{"formula": "RbBa2TaO5", "sg": "Immm", "xc": "GGA-PBEsol", "cell volume per atom [Å³ per atom]": 17.5}
{"formula": "In2S5", "sg": "C2/m", "xc": "rev-vdW-DF2", "cell volume per atom [Å³ per atom]": 23.5}
{"formula": "In6AlGaPtO8", "sg": "F-43m", "xc": "DFT-LDA", "cell volume per atom [Å³ per atom]": 14.2}
{"formula": "ordered Nb0.5Ta1.5C", "sg": "C2/m", "xc": "PET-OMAD-S (machine-learned potential)", "cell volume per atom [Å³ per atom]": 13.6}
{"formula": "W5Mo7", "sg": "C2/m", "xc": "MACE-MPA-0 (machine-learned potential)", "cell volume per atom [Å³ per atom]": 15.8}
{"formula": "CsScS2", "sg": "P63/mmc", "xc": "r²SCAN", "cell volume per atom [Å³ per atom]": 25.9}
{"formula": "Zn4N2HF", "sg": "F222", "xc": "r²SCAN", "cell volume per atom [Å³ per atom]": 10.7}
{"formula": "Ga4Ge2SeS", "sg": "I-4", "xc": "HSE", "cell volume per atom [Å³ per atom]": 23.2}